Simulation summary

Crystal & Symmetry & System & Method & Calculated energy band gap [eV] \\
\hline
NaKGe2H6 & Pm & - & r2SCAN+D3(BJ)-ATM & 2.56 \\
Al3Rh2Mn & P4/mmm & - & HSE & 0.00 \\
MgTe2 & Pnnm & - & GGA-PBEsol & 0.61 \\
InGa2Al2As5 & R3m & - & PBE0 & 1.86 \\
TiZr2NbN4 & Pmm2 & with the lattice vectors of HfZr2TiN4 & HSE & 0.00 \\
HgB2C8N8 & P-3m1 & (0001) plane strained biaxially by +3%, remaining dimensions unchanged & PBEsol0 & 7.27 \\
BaMg2SbBi & P3m1 & with the lattice vectors of SrMg2SbBi & GGA-PBEsol & 0.65 \\
Ni7Ag & Fm-3m & on the lattice of Pd7Ag & LDA & 0.00 \\
hexagonal SnFe3 & - & - & r2SCAN+SOC & 0.00 \\
Hf3SSe2Te3 & P3m1 & -1.5% biaxial strain in the (0001) plane & HSE06+D3(BJ) & 0.00 \\
VSnS2Se2 & P-3m1 & +2% biaxial strain in the (0001) plane, other dimensions held & LDA & 0.00 \\
MgZn2Se3 & Cm & - & HSE & 2.65 \\
orthorhombic BeSiN2 & Pna21 & +1.6% biaxial strain in the (001) plane & DD-RSH-CAM & 7.65 \\
Ga5PAs3Sb & Imm2 & - & LAK & 1.10 \\
CuInSb & P4/nmm & - & HSE & 0.00 \\
Pb3ZrSr4O12 & P-1 & biaxially strained by +0.8% in the (010) plane & GGA-PBEsol & 1.34 \\